Simulation summary

According to r2SCAN+rVV10, a C atom (in C4H10AlO; bonded to 3 H and C; one of 2 alike) of reacted AlMe2(OiPr) (split into C4H10AlO (on Hf and O) and CH3 (on Hf)) on bare monoclinic HfO2(001) (coverage 0.95 per nm²) (remark: the surface is metastable, as it has a lower form; other products may be lower) has a bonded C–H distance of 1.09 Å, a d(C–C) of 1.51 Å and a perpendicular height above the outermost heavy atom of the adsorbate-free substrate of 3.1 Å. According to RPBE//rev-vdW-DF2, the reaction CH3OH* → CH3* + OH* on Ru(10-15) precovered with 5.9 C2H5 per nm² (1.35 nm² cell) (remark: the layer rearranges into a higher form than its reference, and a lower one may exist; the layer rearranges into a lower form than its reference; the layer has a lower arrangement that the search missed; the search may have missed a lower arrangement of the layer) has an Ea,rev (from separately adsorbed products) of 1.83 eV. According to DFT-PBEsol, indium diffusing interstitially in zinc-blende ZnS (path: the lowest for long-range travel, charge +1) (remark: a rival form or path lies close; not checked against measurements) has a pressure derivative of the migration barrier, dE_m/dP of 4.2 Å^3, a minimum ∂Em/∂ε_biax over orientations, (001) plane, tensile strain positive of -21 meV/%, a strain derivative of the migration barrier for biaxial strain in the (001) plane (tensile positive), maximum over orientations of -6 meV/%, a lower limit over orientations of the slope of hopping barrier versus tensile strain, uniaxial loading along [110] of -59 meV/% and a (∂Em/∂ε)_max over orientations, uniaxial stress along [110], tension positive of 41 meV/%. At the PBEsol at r2SCAN's lattice level, substitutional lanthanum on the zirconium site adjacent to substitutional silicon on the hafnium site (LaZr–SiHf) in ordered Hf₀.₅Zr₀.₅O₂ (Pc, No. 7) (polar orthorhombic phase, Hf and Zr in alternate (001) planes, charge -1, C1 symmetry, local vibrational mode: the 2nd highest of 3) (remark: its lab check passed, but had no case like this; may lie within the host's longitudinal optical band) shows a harmonic vibrational frequency of 799 cm^-1. According to DFT-PBEsol, Rh₂Si (Pnma, No. 62) (Co₂Si prototype, b < a < c setting, [100] tensile loading, other stresses relaxed to zero) (remark: the same calculation in r2SCAN missed its lab check) has an ideal tensile strength (first maximum of the true stress) of 14.1 GPa. According to r2SCAN ΔSCF on HSE06 geometries, a Si atom (bonded to 1 H at 1.45 Å and 3 O at 1.63 to 1.64 Å; bonded to the added H; 0.6 Å into the amorphous SiO2 from the interface) at interstitial H (charge -1; 1.5 Å into the amorphous SiO2 from the interface) in a stack of a-HfO₂ on a-SiO₂ (remark: atoms' shifts narrowly missed their lab check; one small model of the interface; the frozen core made Si's shifts 12% too large in test molecules) has a ΔBE(Si 2p) vs. the interior mean of defect-free amorphous SiO₂ of -1.67 eV. According to DD-r2SCAN, substitutional carbon on the silicon site adjacent to substitutional carbon on the silicon site (CSi–CSi) in β-trisilicon tetranitride (P6₃/m, No. 176) (energetically preferred configuration in each charge state) (remark: the pair may not be bound; not checked against measurements) has a relaxation volume in charge state 0 of -9.7 Å^3, a biaxial strain coefficient of the formation energy, (001) plane, tensile strain positive, charge state q = 0 of 194 meV/%, a strain sensitivity of the defect formation energy under [100] uniaxial tensile stress, signed minimum over orientations (q = 0) of 12 meV/% and a strain sensitivity of the defect formation energy under [100] uniaxial tensile stress, signed maximum over orientations (q = 0) of 127 meV/%. At the DFT-HSE06 level, C on O's site with added H near the interface of amorphous SiO2 on amorphous InGaZnO4 (2.5 Å into the amorphous InGaZnO4 from interface 2) (remark: one site in one model; a metastable level; the glass itself may hold the carrier; the passivant doesn't stay bonded at the defect; includes a wider rearrangement of the stack; an unsure charge correction; its depth differs with its charge; this method missed its lab check) shows an ε(+6/+5) − E_VBM, a-InGaZnO₄ of 2.14 eV. According to LAK on r2SCAN geometries, an O atom (neighbours Zn at 1.91 Å (which has 4 O), In at 2.08 Å (5 O), Zn at 2.21 Å (4 O), In at 2.25 Å (6 O); 2.56 Å from the defect) at an O vacancy holding one H (charge -1; as H on metal; the missing O was bonded to 3 In and 1 Zn; nearest metals In at 1.6 Å, In at 2.0 Å, Zn at 2.1 Å, In at 2.7 Å and In at 3.4 Å) in In-Ga-Zn oxide (amorphous, 5:1:3 metal atomic ratio) (remark: such values missed their lab check; a learned potential made the glass; it may ionize in a larger cell; metals trap two of the electrons, and in HSE06 such forms are almost never as stable as charge +1; the sign means little, as η is near 1) has a ¹⁷O quadrupole coupling C_Q (eQV_zz/h) of -4.39 MHz and an asymmetry parameter η of the electric field gradient tensor of 0.97. According to rev-vdW-DF2//r2SCAN+rVV10, the etch step (*Ge)2(*GeI)GeI → the surface without it + GeI2(g) (GeI2 leaving, with its neighbour's I; once the site has reacted with 1 I2) on bare Ge(100)-p(2×2) buckled-dimer surface (1.28 nm² surface cell) (remark: r2SCAN+rVV10 missed its lab check on barriers; a structure isn't fully relaxed; for the first to leave a perfect terrace; the products lie above the transition state; the saddle covers only part of the step) has an E_act of 1.31 eV. At the r2SCAN with half a core hole level, the mean spectrum of 56 random O atoms in In-Ga-Zn oxide (amorphous, 4:1:1 metal atomic ratio) (no defects, spectrum broadened by 1 eV and calibrated in energy to the experimental ZnO peak) (remark: such values missed their lab check; a learned potential made the glass) shows an O K-edge onset energy (σ = 0.25 Mb) of 531.60 eV, an O K-edge absorption centroid position in the 528–548 eV window of 538.54 eV, a X-ray absorption peak energy Ep (O K edge, 1st of 2 peaks) of 533.9 eV and an energy of the 2nd of 2 maxima in the oxygen K-edge X-ray absorption spectrum of 537.8 eV. At the harmonic transition-state theory on r2SCAN+rVV10//rev-vdW-DF2 level, the surface reaction SiICH₃(ads) → SiCH₃(ads) + I(ads) on C49-TiSi₂(021) with Si termination (lattice parameters a < c < b) (remark: the same calculation in rev-vdW-DF2 missed its lab check on barriers; only an estimate, as no saddle converged) shows a base-10 logarithm of the forward reaction rate constant in s⁻¹ at 200 °C of 10.2, a base-10 logarithm of the forward reaction rate constant in s⁻¹ at 300 °C of 10.7, a base-10 logarithm of the forward reaction rate constant in s⁻¹ at 400 °C of 11.0 and a common logarithm of the rate constant of the back reaction in s⁻¹ per site, at 300 °C and unit coverages of 3.2. At the DFT-HSE06 level, N on O's site near the interface of amorphous HfO2 on amorphous InGaZn4O7 (2.9 Å into the amorphous InGaZn4O7 from interface 2, at a site bonded to 1 Ga + 3 Zn, Fermi level at the VBM of amorphous InGaZn4O7, against N2 molecules and O2 molecules) (remark: one site in one model; includes a wider rearrangement of the stack; not converged with the cell's size; its depth differs with its charge; not checked against measurements) shows a ΔEf, charge state +5 of -5.30 eV, a ΔEf, charge state +4 of -4.26 eV, a ΔEf, charge state +3 of -2.19 eV, a ΔEf, charge state +2 of 0.40 eV and a ΔEf, charge state +1 of 2.47 eV. At the DFT-r2SCAN level, an O atom (bonded to 1 In and 3 Ga; to 1 In and 2 Ga without the defect; 3.77 Å from the defect) at an O vacancy with two H 4.0 and 5.8 Å away (charge +2; as one H on metal and a hydroxyl; the missing O was bonded to 3 Ga; the metals nearest to the vacant site are Ga at 2.1 Å, Ga at 2.2 Å, Ga at 2.6 Å, Ga at 2.8 Å and Ga at 3.0 Å) in amorphous In-Ga-O with In:Ga = 1:5 (remark: such values missed their lab check; a learned potential made the glass; includes a lasting rearrangement of the glass; the sign means little, as η is near 1) shows a ¹⁷O quadrupole coupling C_Q (eQV_zz/h) of -2.00 MHz and an asymmetry parameter η of the electric field gradient tensor of 0.98. According to r2SCAN+rVV10 with HSE06 band edges, substitutional bromine on the antimony site (BrSb) in ordered AlSb₀.₇₅As₀.₂₅ (P4̄3m, No. 215) (atomically ordered alloy) has a highest stable defect charge state of 2 e and a lowest value of q among the stable charge states of 0.00 e. At the ωB97M-V/SMD//B3LYP-D4 with 12 explicit outer waters level, the reaction of [WO₂(C₂O₄)(OH)₂]²⁻ with C₂H₂O₄ in water to give [WO₂(C₂HO₄)(C₂O₄)(OH)]²⁻ and H₂O (ligand, in any protonation state: oxalate) (remark: not checked against measurements, and ωB97M-V/SMD's mean absolute error on binding constants is 2.5 log units) shows a log_10 K (25 °C) of 0.6 and a standard reaction Gibbs energy at 25 °C of -3.3 kJ mol⁻¹. According to r2SCAN+rVV10, one CH4 molecule in a-As₂Se₃ (saddle point at a single cell's diffusion bottleneck, whose center is 2.14 Å from the closest atom of the guest-free glass, closest contact d(H–As) = 2.55 Å) (remark: a learned potential made the glass; one of the path's saddles is unconfirmed, so the barrier may be too low; a lower path may be missing) has a guest harm. vib. freq. (7th highest, glass fixed) of 1310 cm^-1, a guest harm. vib. freq. (8th highest, glass fixed) of 1300 cm^-1, a guest harm. vib. freq. (9th highest, glass fixed) of 1280 cm^-1, a guest harm. vib. freq. (10th highest, glass fixed) of 460 cm^-1, a guest harm. vib. freq. (11th highest, glass fixed) of 310 cm^-1 and a guest harm. vib. freq. (12th highest, glass fixed) of 250 cm^-1. At the transition-state theory on r2SCAN+rVV10 level, a single palladium atom supported on bare α-Al₂O₃(0001) (remark: this method missed its lab check on barriers) shows a per-path rate constant for hopping in the lowest-barrier direction at 25 °C of 2.2e+07 s⁻¹, a per-path rate constant for hopping in the lowest-barrier direction at 100 °C of 2.3e+08 s⁻¹, a per-path rate constant for hopping in the lowest-barrier direction at 250 °C of 3.4e+09 s⁻¹ and a per-path rate constant for hopping in the lowest-barrier direction at 400 °C of 1.5e+10 s⁻¹. At the BEEF-vdW on rev-vdW-DF2 geometries level, an ordered monolayer of the thiol C7H8S (R-SH → RS* + H*, R = benzyl, H* on a surface anion) on unpassivated (110) face of rutile-structured SnO₂ (surface density 3.11 molecules per nm², 2 in each cell) (remark: this kind of calculation missed its lab check; sensitive to the slab's thickness; such changes were mostly too negative) shows a work function shift relative to the uncoated surface, from the vacuum potential step in the absence of band bending of -1.25 eV. At the scalar-relativistic LDA level, a neutral Tc atom interacting with a neutral Re atom in vacuum (zero of energy at infinitely separated atoms, lowest electronic state obtained) (remark: not checked against measurements; lacks spin-orbit coupling, which matters here) shows an interaction energy ΔE_int at 1.1 Å of 128.4 eV, an interaction energy ΔE_int at 1.2 Å of 74.31 eV, an interaction energy ΔE_int at 1.3 Å of 40.94 eV, an interaction energy ΔE_int at 1.4 Å of 20.55 eV, an interaction energy ΔE_int at 1.5 Å of 8.269 eV and an interaction energy ΔE_int at 1.6 Å of 1.058 eV. According to HSE06 ΔSCF on r2SCAN+rVV10 geometries, an O atom (in C3H8O3V; bonded to C and V) of the adsorbed product of the step O-VO(OiPr)2* + H2O → O-VO(OH)(OiPr)* + iPrOH (earlier: VO(OiPr)3 binds at O-H and loses OiPr as iPrOH) on α-cristobalite SiO₂(101) surface with 4.9 single silanol groups per nm² (adsorbate coverage of 0.61 per nm²) (remark: not checked against measurements; the product may have lower forms) has a core-level O 1s binding-energy shift (relative to O bonded to C and V in gaseous VO(OiPr)3) of 0.68 eV. According to RPBE on r2SCAN geometries, Ni migration by the vacancy mechanism in ZrSi2 (Cmcm) (on Zr's site, paired with a vacancy of Zr, axes c < a < b) (remark: not checked against measurements; activation energies built on it missed their lab check) has a migration energy along [100] of 3.57 eV, an in-plane (010) migration barrier, upper bound of 3.71 eV, an upper bound on the barrier to 3D long-range migration, Em of 4.86 eV and a peak energy of the highest impurity–vacancy exchange step, measured from the most strongly bound impurity–vacancy pair of 1.77 eV. According to PBE0-D3(BJ), the gas-phase reaction TaMe5 + HF → TaMe4F + CH4 has an entropy change of the reaction at 298 K and 1 bar of 5 J/(mol K). At the BEEF-vdW on rev-vdW-DF2 geometries level, an ordered monolayer of the phosphonic acid C11H25O4P (R-PO(OH)2 → RPO3H* + H*, R = 11-hydroxyundecyl, H* on a surface anion) on clean wurtzite ZnO(101̄0) (remark: not checked against measurements; a small difference, which magnifies errors; at one density or more, protons moved, so the layer isn't quite the equation's product) shows a ΔE per added molecule (2.39 → 2.98 molecules/nm², ΔE < 0 favorable) of -3.7 eV. According to HSE06//r2SCAN+rVV10, Br-substituted anatase TiO₂(001), with 7.0 O/nm² of the initially bare surface replaced by 2 Br per O (1.28 nm² surface cell) (remark: a rebuilt layer, which a real surface needn't reach; the starting surface has a lower form) has a valence band maximum of the slab's upper half relative to vacuum of -7.30 eV and a conduction band minimum of the slab's upper half relative to vacuum of -5.03 eV. According to r2SCAN+rVV10//rev-vdW-DF2, the reaction CH3OH* → CH2OH* + H* on Mo(110) precovered with 3.6 PF3 per nm² (1.12 nm² cell) (remark: the same calculation in rev-vdW-DF2 missed its lab check on clean surfaces' barriers) has an energy barrier for the surface reaction from the adsorbed initial state of 0.84 eV, an Ea,rev (from separately adsorbed products) of 1.30 eV and a difference in gas-referenced transition-state energy between the covered and clean surfaces (covered − clean) of -0.22 eV. According to PBEsol on r2SCAN+rVV10 geometries, a free-standing (101) slab of polar orthorhombic (Pca21) ZrO₂ with 8 cation layers (polarization along c, HF adsorbed on both sides, 1 per side per 37 Å² surface cell) (remark: not checked against measurements; it may have no barrier to the lower form; sensitive to the arrangement of H; only metastable) has an electron potential energy in vacuum outside the positive polar surface minus that outside the negative one of -1.79 eV. At the PBE0-D3(BJ)//ωB97X-D3(BJ) level, the gas-phase dissociative ionization e⁻ + MgCpCl → MgCp + Cl⁺ + 2 e⁻ (remark: not checked against measurements) shows a thermochemical onset at 0 K of 17.74 eV. At the ωB97X-V level, the product-side complex on the gas-phase ligand-exchange pathway from NiCl₂ + AlI₃ to NiClI + AlClI₂ (on the triplet surface) shows a r(Ni–I) for the extra bond linking the two reactants of 2.71 Å, a Mayer bond order of the additional Ni–I bond between the two reactants of 0.56, a r(Cl–Al) for the extra bond linking the two reactants of 2.20 Å, a Mayer bond order of the additional Cl–Al bond between the two reactants of 0.84, a q_Hirshfeld (first reactant fragment) of 0.00 e and an excess of spin-up over spin-down electrons on the first reactant's atoms of 1.71. According to LAK on r2SCAN geometries, an O atom (bonded to 1 In and 3 Zn; 3.14 Å from the defect) at an O vacancy holding two H (charge 0; as two H on metals; the missing O was bonded to 4 Zn; nearest metals Zn at 1.9 Å, Zn at 1.9 Å, Zn at 2.3 Å, Zn at 2.4 Å and Zn at 3.1 Å) in amorphous In-Zn-O with In:Zn = 1:5 (remark: such values missed their lab check; a learned potential made the glass) has a ¹⁷O quadrupole coupling C_Q (eQV_zz/h) of 2.00 MHz. At the DFT-r2SCAN level, an O atom (bonded to 1 In and 2 Ga; 3.01 Å from the defect) at an O vacancy (charge 0; the missing O was bonded to 3 Ga; nearest metals Ga at 1.5 Å, Ga at 1.6 Å, Ga at 2.4 Å, In at 3.4 Å and Ga at 3.4 Å) in amorphous In-Ga-O with In:Ga = 1:1 (remark: not checked against measurements; a learned potential made the glass; with the core hole its sign may differ) shows an O 1s binding energy shift in the initial-state approximation, relative to the O mean in the pristine film of 0.30 eV and an O 1s binding energy shift in the initial-state approximation, relative to the same atom without the defect of -0.20 eV. According to HSE06+D3(BJ), H_i near the a-HfO₂/1L-WS₂ interface (4.3 Å from interface 1 in a-HfO₂, coordinated by 1 Hf and 1 O in the +1 charge state and by 2 Hf in the -1 charge state) (remark: one site in one model; one charge is only metastable; this method missed its lab check; includes rebonding) has a vertical 0 → +1 transition level above the valence band maximum of monolayer WS₂ of -0.22 eV, an energy gained by relaxing the defect in charge state +1 from the geometry of charge state 0 of 4.59 eV and a mass-weighted structural difference between the equilibrium geometries in charge states +1 and 0 of 5.0 amu^½ Å.